{"compound": "the reaction Ta(NH)Cl2* → TaCl2* + NH* on N-terminated ε-TaN(10-11)", "method": "RPBE//rev-vdW-DF2", "remark": "this method puts whole depositions too far uphill", "reaction energy (each species adsorbed separately) [eV]": 0.40}
{"compound": "clean Si(001)-2×1 with −3.0% in-plane biaxial strain", "system": "reaction C (second layer) + Si (top layer) → C (top layer) + Si (second layer) (direct exchange between the top two layers; the two bonded atoms swap places directly, with no adatom or vacancy to help), periodic surface cell, 2.22 nm²", "method": "HSE06-D3(BJ)//r2SCAN+rVV10", "remark": "not checked against measurements; a bare dimer is flat rather than buckled in some state", "reaction energy [eV]": -0.09, "reaction energy (to the product, at the best site found) [eV]": -0.31}
{"compound": "surface reaction NH* + O* → OH* + N* on the Si-terminated tetragonal MoSi2(112) surface", "method": "RPBE//rev-vdW-DF2", "remark": "not checked against measurements; the surface itself rearranges", "reaction energy (each species adsorbed separately) [eV]": -0.22}
{"compound": "clean Si(001)-2×1", "system": "reaction PH3(g) → PH2* + H* (dissociative adsorption; PH2 goes to the Si atom and H to the Ga atom) at the two atoms of one dimer (bare Si and bare Ga), 2.36 nm² cell", "method": "RPBE//r2SCAN+rVV10", "remark": "not checked against measurements", "reaction energy (from the separated reactants to the product) [eV]": -0.89}
{"compound": "carbon-depositing step CNH* → NH* + C* on the (0001) face of ruthenium", "method": "RPBE//rev-vdW-DF2", "remark": "not checked against measurements", "reaction energy (each species adsorbed separately) [eV]": -0.79}
{"compound": "the reaction Mo(HCl)(NH)Cl2* → Mo(NH)Cl2* + HCl* on Mo/N-terminated β-Mo2N(001)", "method": "optB88-vdW//rev-vdW-DF2", "remark": "this method puts whole depositions too far uphill", "reaction energy (each species adsorbed separately) [eV]": -0.10}
{"compound": "*H2O + *Cl → *HCl + *OH on the mixed Al/Sc-terminated Al3Sc(111) surface", "method": "rev-vdW-DF2", "remark": "not checked against measurements", "reaction energy (each species adsorbed separately) [eV]": 0.63}
{"compound": "the reaction C2H5* → CH3* + CH2* on Ru/Si-terminated CsCl-type RuSi(110)", "method": "optB88-vdW//rev-vdW-DF2", "remark": "not checked against measurements", "reaction energy (each species adsorbed separately) [eV]": 0.85}
{"compound": "Pt(CH3C(O)CHC(CH2)O)* → Pt* + CH3C(O)CHC(CH2)O* on Pt(111)", "method": "r2SCAN+rVV10//rev-vdW-DF2", "remark": "this method puts whole depositions too far uphill", "reaction energy (each species adsorbed separately) [eV]": 0.46}
{"compound": "surface reaction Mo(N(CH3)2)(ads) → Mo(ads) + N(CH3)2(ads) on Mo3Si(110) (Si termination)", "method": "r2SCAN+rVV10//rev-vdW-DF2", "remark": "this method puts whole depositions too far uphill", "reaction energy (each species adsorbed separately) [eV]": 0.50}
{"compound": "clean (111) surface of copper", "system": "reaction C2H5S* + H2 → EtSH + H* at a full inhibitor layer of ethanethiol (bound by EtSH → C2H5S* + ½ H2; 6.1 per nm²), simulation cell cross-section 1.48 nm²", "method": "rev-vdW-DF2//r2SCAN+rVV10", "remark": "r2SCAN+rVV10 missed its lab check on layers' densities and losses", "reaction energy (from the separated reactants to the adsorbed products) [eV]": 0.48, "reaction energy (from the separated reactants to the separated products) [eV]": 1.07, "desorption energy of the gaseous product [eV]": 0.59}
{"compound": "non-crystalline Zr2Al2O7", "system": "reaction Al-O + H2O → Al-OH + H-O of one molecule with one Al-O bond, lowest identified by screening such bonds", "method": "r2SCAN+rVV10", "remark": "this method missed its lab check on reaction energies; a learned potential made the glass; the search is unsure in glasses with a metal; the attacked bond doesn't fully break", "reaction energy (from the free gas and the empty glass, negative if favourable) [eV]": -0.86}
{"compound": "decomposition of chemisorbed or physisorbed C2H6 to surface-bound C2H5 and H on Co/Si-terminated CoSi(100)", "method": "r2SCAN+rVV10//rev-vdW-DF2", "remark": "not checked against measurements; the slab's lower magnetic state isn't used", "reaction energy (each species adsorbed separately) [eV]": 0.12}
{"compound": "bare Mo(110)", "system": "reaction MoCp2H2 → MoH(C5H5)2* + H* (MoCp2H2 = bis(cyclopentadienyl)dihydridomolybdenum), 1.12 nm² cell", "method": "rev-vdW-DF2//r2SCAN+rVV10", "remark": "not checked against measurements; the product isn't quite the equation's", "reaction energy (from the separated reactants to the adsorbed products) [eV]": -3.92}
{"compound": "surface reaction SiClN(CH3)2_ads → N(CH3)2_ads + SiCl_ads on CoSi2(111), Si termination", "method": "rev-vdW-DF2", "remark": "not checked against measurements", "reaction energy (each species adsorbed separately) [eV]": 0.09}
{"compound": "hydroxylated anatase TiO2(001), with 4.7 terminal OH per nm²", "system": "reaction O-H* + (O)2TiCl2* → (O)3TiCl* + HCl (later ligand exchange; following O-H* + TiCl4 → O-TiCl3* + HCl and then O-H* + O-TiCl3* → (O)2TiCl2* + HCl; the grafted Ti is bonded to two O of the surface), 1.28 nm² cell", "method": "ωB97M-V//r2SCAN+rVV10", "remark": "not checked against measurements; may be largely strain", "reaction energy (to the separated products) [eV]": 1.06, "reaction energy (to the adsorbed products, before desorption) [eV]": 0.84, "desorption energy of the gaseous product [eV]": 0.22}